Calculated properties

When ordered ZrBr1.5Cl0.5 (space group No. 11) is calculated with r2SCAN+rVV10, the average volume per atom is 25.1 Å3/atom.
When Ti2CN (space group P4/mmm) is calculated with DFT-r2SCAN, the average volume per atom is 9.8 Å3/atom.